- AuSnIrS3 (space group Cmcm): r²SCAN CIELAB lightness L* 70, a* (CIELAB colour) 0.00, CIELAB b* (+ yellow, − blue) -1, metric chroma C*ab 1
- Eu2PtSi3 (space group P6/mmm): r²SCAN CIELAB lightness L* 69, a* (CIELAB colour) 0.00, CIELAB b* (+ yellow, − blue) -3, metric chroma C*ab 3
- YRh2Si4 (space group Pnma): r²SCAN CIELAB lightness L* 74, a* (CIELAB colour) -1, CIELAB b* (+ yellow, − blue) 0.00, metric chroma C*ab 1
- ScZr4Ru (space group C2/m): r²SCAN CIELAB lightness L* 79, a* (CIELAB colour) 3, CIELAB b* (+ yellow, − blue) -2, metric chroma C*ab 3
- YRu4B4 (space group I4_1/acd): r²SCAN CIELAB lightness L* 80, a* (CIELAB colour) -1, CIELAB b* (+ yellow, − blue) 3, metric chroma C*ab 3
- Ba2MgZn3Al4 (space group P-4m2): r²SCAN CIELAB lightness L* 80, a* (CIELAB colour) 2, CIELAB b* (+ yellow, − blue) 2, metric chroma C*ab 3
- LaY2HfN4 (space group P2/m): r²SCAN CIELAB lightness L* 47, a* (CIELAB colour) -7, CIELAB b* (+ yellow, − blue) -11, metric chroma C*ab 13
- SrZn4 (space group Cmcm): r²SCAN CIELAB lightness L* 87, a* (CIELAB colour) -2, CIELAB b* (+ yellow, − blue) 1, metric chroma C*ab 3
- Zr4Ru3Cu (space group Pmmm): r²SCAN CIELAB lightness L* 77, a* (CIELAB colour) 5, CIELAB b* (+ yellow, − blue) 6, metric chroma C*ab 7
- Pt2HfAl (space group P6_3/mmc): r²SCAN CIELAB lightness L* 66, a* (CIELAB colour) 8, CIELAB b* (+ yellow, − blue) -4, metric chroma C*ab 9
- Sr4Au2In5 (space group P2/m): r²SCAN CIELAB lightness L* 82, a* (CIELAB colour) 1, CIELAB b* (+ yellow, − blue) 12, metric chroma C*ab 12
- La2RhN3 (space group Immm): r²SCAN CIELAB lightness L* 64, a* (CIELAB colour) 0.00, CIELAB b* (+ yellow, − blue) -4, metric chroma C*ab 4
- LaMg3Rh4 (space group P4/mmm): r²SCAN CIELAB lightness L* 79, a* (CIELAB colour) 1, CIELAB b* (+ yellow, − blue) 2, metric chroma C*ab 2
- YAg2Al3 (space group P6/mmm): r²SCAN CIELAB lightness L* 82, a* (CIELAB colour) -2, CIELAB b* (+ yellow, − blue) 3, metric chroma C*ab 4
- SrAu12Al6 (space group R-3m): r²SCAN CIELAB lightness L* 91, a* (CIELAB colour) -1, CIELAB b* (+ yellow, − blue) 5, metric chroma C*ab 5
- Fe3Ni2Pd2 (space group Cmmm): r²SCAN CIELAB lightness L* 83, a* (CIELAB colour) 0.00, CIELAB b* (+ yellow, − blue) 1, metric chroma C*ab 1